Task: estimate the DFT-PBEsol result for TiTaSi2 (space group R-3m) ((0001) biaxial strain, ε = -2%).
Answer: (0001) out-of-plane strain 2.962 %

Task: estimate the DFT-PBEsol result for ZnMg (space group P6_3/mmc) ((0001) biaxial strain, ε = -1%).
Answer: (0001) out-of-plane strain 1.081 %

Q: What does DFT-PBEsol give for α-LiAlO2 (space group R-3m) (-2.4% biaxial strain in the (0001) plane)?
A: The (0001) out-of-plane strain is 0.590 %.

Task: estimate the DFT-PBEsol result for MgCd3Zn3Se7 (space group R3m) (+3% biaxial strain in the (0001) plane).
Answer: (0001) out-of-plane strain -2.271 %

Q: What does DFT-PBE give for Co3RuSi4 (space group R3) ((0001) biaxial strain, ε = -2%)?
A: The (0001) out-of-plane strain is 1.638 %.

Q: What does DFT-PBEsol give for Mg3SbBi (space group P3m1) ((0001) biaxial strain, ε = +1.6%)?
A: The (0001) out-of-plane strain is -1.029 %.

Task: estimate the DFT-PBEsol result for Sn2GaHgO6 (space group R3) ((0001) biaxial strain, ε = +2%).
Answer: (0001) out-of-plane strain -2.105 %

Q: What does DFT-PBE give for AlGa5N5P (space group P3m1) ((0001) biaxial strain, ε = +4.5%)?
A: The (0001) out-of-plane strain is -2.143 %.

Q: What does DFT (LDA) give for TiHfMn2O6 (space group R3) ((0001) biaxial strain, ε = -0.5%)?
A: The (0001) out-of-plane strain is 0.503 %.

Task: estimate the DFT-PBE result for Al5GaN4As2 (space group P3m1) ((0001) biaxial strain, ε = +1.5%).
Answer: (0001) out-of-plane strain -0.952 %

Q: What does DFT-PBE give for MgZnSe2 (space group P63mc) (+1.2% biaxial strain in the (0001) plane)?
A: The (0001) out-of-plane strain is -0.881 %.

Q: What does rev-vdW-DF2 give for Ge3Bi2Te6 (space group R3m) ((0001) biaxial strain, ε = -0.8%)?
A: The (0001) out-of-plane strain is 0.932 %.

Q: What does DFT-PBEsol give for ZrW3TiC5 (space group R3m) (+1.2% biaxial strain in the (0001) plane)?
A: The (0001) out-of-plane strain is -1.033 %.

Q: What does DFT-r2SCAN give for Pt4GeV (space group P-6m2) ((0001) biaxial strain, ε = -1.2%)?
A: The (0001) out-of-plane strain is 1.225 %.

Task: estimate the DFT-PBE result for scandium aluminate (ScAlO3) (space group R3c) ((0001) biaxial strain, ε = +3%).
Answer: (0001) out-of-plane strain -2.045 %

Task: estimate the DFT-PBEsol result for AgNaCl2 (space group P-3m1) ((0001) biaxial strain, ε = -1.5%).
Answer: (0001) out-of-plane strain 1.992 %